[DFT-r2SCAN] Mo₃Nb₂W₂ in C2/m: minimum atomic pair distance r_min = 2.728 Å
[DFT-r2SCAN] Ag₅Se₆Sn in C2/m: minimum atomic pair distance r_min = 2.608 Å
[DFT-HSE06] C₄Si₃Ti in Cm: minimum atomic pair distance r_min = 1.862 Å
[DFT-r2SCAN] Ba3AuAg3 in C2/m: minimum atomic pair distance r_min = 2.752 Å
[DFT-r2SCAN] Ca2Pd2Ga in C2/c: minimum atomic pair distance r_min = 2.530 Å
[DFT-r2SCAN] CO₃Tl₂ in C2/m: minimum atomic pair distance r_min = 1.280 Å
[DFT-HSE06] BaCs₂S₄Sn₂ in C2/m: minimum atomic pair distance r_min = 2.490 Å
[DFT-HSE06] Ga₅P₄Sb in Cm: minimum atomic pair distance r_min = 2.359 Å
[DFT-HSE06] F₃In₂ in C2/m: minimum atomic pair distance r_min = 2.169 Å
[DFT-PBEsol] GaLa₃Si in P2₁/m: minimum atomic pair distance r_min = 2.555 Å
[DFT-r2SCAN] AgNiO₂ in C2/c: minimum atomic pair distance r_min = 1.875 Å
[DFT-HSE06] InB3N4 in P3m1, (11-20) surface, 5.5 Å film: minimum atomic pair distance r_min = 1.413 Å
[DFT-r2SCAN] N₂TiZr₂ in C2/m: minimum atomic pair distance r_min = 2.035 Å
[DFT-HSE06] Cd₂HgTe₃ in Cc: minimum atomic pair distance r_min = 2.840 Å
[DFT-r2SCAN] Au₃Ge₂Sn₂ in C2/m: minimum atomic pair distance r_min = 2.493 Å
[DFT-r2SCAN] AlIn₂ in C2/c: minimum atomic pair distance r_min = 2.830 Å
[DFT-r2SCAN] CuRh₅ in C2/m: minimum atomic pair distance r_min = 2.654 Å
[DFT-PBEsol] Co₂Ni₃Pt₅ in C2/m: minimum atomic pair distance r_min = 2.602 Å
[DFT-r2SCAN] Bi₃Se₂TeY₆ in C2/m: minimum atomic pair distance r_min = 2.961 Å
[DFT-HSE06] Al₆As₅P in C2: minimum atomic pair distance r_min = 2.387 Å
[DFT-r2SCAN] wolframite-type FeMoO₄ in P2/c: minimum atomic pair distance r_min = 1.818 Å
[DFT-r2SCAN] Sc3AsTe in P21/m: minimum atomic pair distance r_min = 2.686 Å
[DFT-r2SCAN] Ag₂Au₃Pt₂ in C2/m: minimum atomic pair distance r_min = 2.754 Å
[DFT-PBEsol] Au₅CoIn₄ in Cm: minimum atomic pair distance r_min = 2.610 Å
[DFT-r2SCAN] Sc4Te4Se in C2/m: minimum atomic pair distance r_min = 2.758 Å
[DFT-HSE06] Cd5STe4 in Cm: minimum atomic pair distance r_min = 2.563 Å
[DFT-HSE06] NaNiO₂ in P2₁/c: minimum atomic pair distance r_min = 1.885 Å
[DFT-PBEsol] NbRh in P2/m: minimum atomic pair distance r_min = 2.717 Å
[DFT-r2SCAN] S₂Se₂Y₃ in C2/m: minimum atomic pair distance r_min = 2.771 Å
[DFT-PBEsol] AlAu₆Y in C2/m: minimum atomic pair distance r_min = 2.620 Å
[DFT-r2SCAN] CoPSe in P2₁/c: minimum atomic pair distance r_min = 2.213 Å
[DFT-r2SCAN] FN₅Y₆ in C2/m: minimum atomic pair distance r_min = 2.319 Å